Computed values

Q: What does r2SCAN+U give for CeSiBO$_5$ (P3$_1$)?
A: The Pugh ratio (K/G) is 2.12, the longitudinal sound velocity is 7.32 km s⁻¹, the transverse wave speed c$_T$ is 3.94 km s⁻¹, the Debye-averaged speed of sound is 4.40 km s⁻¹, the T$_D$ is 583 K and the minimum lattice thermal conductivity is 1.7 W/(m·K).

Q: What does r²SCAN give for Mg2C (Fm-3m)?
A: The number of electrons in occupied 2p states per C atom is 4.5 and the occupied C 2p band center relative to the valence band maximum is -1.77 eV.

Task: estimate the r²SCAN result for GaAl2Ge (R3m).
Answer: absorptive part of the interband relative permittivity at 0.5 eV 25, absorptive part of the interband relative permittivity at 0.75 eV 28, absorptive part of the interband relative permittivity at 1 eV 37, absorptive part of the interband relative permittivity at 1.25 eV 52, absorptive part of the interband relative permittivity at 1.5 eV 38 and absorptive part of the interband relative permittivity at 2 eV 43

Q: What does r2SCAN+rVV10 give for Y$_4$GePTe$_2$ (P2/m)?
A: The absorptive part of the interband relative permittivity at 3 eV is 8.5 and the absorptive part of the interband relative permittivity at 5 eV is 10.